non-crystalline HfO2 with 6.7 surface OH groups per square nanometer, reaction SiH3Cl → SiH3* + Cl*, supercell area 1.19 nm², p_gas = 10 Pa
functional: transition-state theory on r²SCAN+rVV10
remark: this method missed its lab check on sticking probabilities; a lower path may exist; an adduct forms first, over the path's highest saddle; one patch of a glass that a learned potential made; other bonds change too
log10 of the reverse rate constant in s⁻¹ at 250 °C: 4.0

clean W(110), reaction Mo(cht)(CO)3 → Mo(cht)(CO)2* + CO* (Mo(cht)(CO)3 = tricarbonyl(cycloheptatriene)molybdenum) at a full inhibitor layer of butanal (bound by butanal → C4H7O* + ½ H2; 4.0 per nm²), less one molecule per cell,, supercell area 1.48 nm², p_gas = 10 Pa
functional: transition-state theory on r²SCAN+rVV10
remark: not checked against measurements; a higher saddle may lie on the way; from a constrained structure, not a true saddle; the inhibitors move aside, over an unknown barrier; with estimated vibrations
Arrhenius activation energy for reaction from the adsorbed state (250 °C): 0.68 eV
log10(ν / s⁻¹) of the reaction out of the adsorbed state at 250 °C: 13.4
log10 k_fwd (k_fwd in s⁻¹, adsorbed reactant) at 250 °C: 6.9
base-10 logarithm of the per-site forward rate in s⁻¹ at 250 °C, assuming no reverse reaction: 4.1

TiN(100) (clean surface), reaction C2H6ClSi* → CH3* + CH3ClSi* at a full inhibitor layer of dichlorodimethylsilane (bound by SiMe2Cl2 → SiC2H6Cl* + Cl*; 1.7 per nm²), 1.78 nm² surface unit cell
functional: transition-state theory on r²SCAN+rVV10
remark: this method missed its lab check on layers' densities and losses; the products may lie far above their lowest places; with estimated vibrations
log10 of the reverse rate constant in s⁻¹ at 250 °C: 8.9